Simulation summary

Calculations on the (Y_Zr–Al_Hf) defect complex in HZO in Pc (polar orthorhombic phase, Hf and Zr in alternate (001) planes, charge -1, spin 1/2, about C1 symmetry, nucleus: O with 2 Hf at 2.02 to 2.22 Å and 1 Zr at 2.18 Å, 2.59 Å from the atom with the most spin) with hybrid DFT (HSE06) (remark: this charge is never the stable one) yield a ¹⁷O principal hyperfine coupling constant (smallest in magnitude) of -2.50 MHz, a principal component of A(¹⁷O) with the second-largest magnitude of -2.77 MHz, a principal component of A(¹⁷O) with the largest absolute value of -40.1 MHz and a core contribution to the ¹⁷O Fermi contact term of 10.5 MHz. Calculations on an ordered monolayer of the thiol C18H38S (R-SH → RS* + H*, R = octadecyl, H* on a surface anion) on clean β-Ga2O3(010) (1.46 × 10¹⁴ molecules/cm², 1 per cell) with optB88-vdW on rev-vdW-DF2 geometries (remark: this kind of calculation missed its lab check; such changes were mostly too negative; includes a rearrangement of the surface) yield a change in work function after coating, taken as the vacuum-level step with band bending neglected of -0.10 eV. Calculations on the Re_Mg defect in magnesium oxide (spin magnetic moments of 3 and 2 μB in charge states +2 and +1, respectively) with DFT (r2SCAN) (remark: from an extrapolated curve; such barriers missed their lab check, and real ones can be far lower) yield a classical electron-capture energy barrier from the crossing of the configuration-coordinate curves, initial charge +2 of 0.60 eV. Calculations on the reaction Hf* + 4 F* + 2 PMe3(g) → Hf vacancy + HfF4(PMe3)2(g) at a top Hf atom (originally bonded to 6 F) on non-crystalline HfOF2 (1.39 nm² supercell) with r2SCAN+rVV10 (remark: not checked against measurements; one site of one small amorphous model) yield an overall ΔE per removed atom of 1.17 eV.